First-principles data

At the r2SCAN meta-GGA level, magnesium manganese chromium selenide (MgMnCr$_{4}$Se$_{8}$) (space group F$\bar{4}$3m) shows an average self-force constant of Mg of 99 N/m, an average self-force constant of Mn of 100 N/m, an average self-force constant of Cr of 167 N/m and an average self-force constant of Se of 129 N/m.
According to r2SCAN meta-GGA, CuAuGa$_{4}$ intermetallic (space group P4/mmm) has an average self-force constant of Cu of 119 N/m, an average self-force constant of Au of 117 N/m and an average self-force constant of Ga of 85 N/m.